r2SCAN on HSE06 geometries run on anatase titanium dioxide (space group #141), F_O-N_O pair, charge +1, spin 1/2, about Cs symmetry, nucleus: Ti with 4 O at 1.85 to 1.93 Å, 1 N at 2.00 Å and 1 F at 2.26 Å, 2.0 Å from the atom with the most spin (remark: this charge is never the stable one) finished: CQ(⁴⁷Ti) = 37.7 MHz, site spin magnetisation (Voronoi-cell integration) = -0.024 electrons
PBEsol on HSE06 geometries run on monoclinic HfO2 (space group P21/c), Ba on Hf's site next to Ti on Hf's site, charge -1, spin 1/2, about C1 symmetry, nucleus: Ti with 6 O at 1.85 to 2.18 Å, part of the defect, 2.97 Å from the atom with the most spin (remark: not checked against measurements; this charge is never the stable one) finished: CQ(⁴⁷Ti) = -27.9 MHz